Simulation summary

According to GFN1-xTB (tight binding), Pb<sub>4</sub>SSe<sub>2</sub>Te (Cccm) has a shear modulus (VRH average) of 47.36 GPa, a modulus of elasticity (Hill average) of 122.6 GPa, a maximum zone-centre phonon frequency ω<sub>max</sub> of the modelled cell of 237.6 cm^-1, an energy relative to the I-4m2 ordering of -25.10 meV per atom, a Hill-averaged Poisson ratio of 0.294 and a polycrystalline P-wave velocity of 4.244 km s⁻¹.
At the DFT (r2SCAN) level, intermetallic Mn<sub>3</sub>PtNi<sub>4</sub> (I4/mmm) shows a mean density of states in a window of roughly ±0.2 eV centred on E<sub>F</sub> of 0.599 states/eV per atom, a spin polarization around the Fermi energy of -13.98 % and a maximum local spin moment of 3.684 μ_B.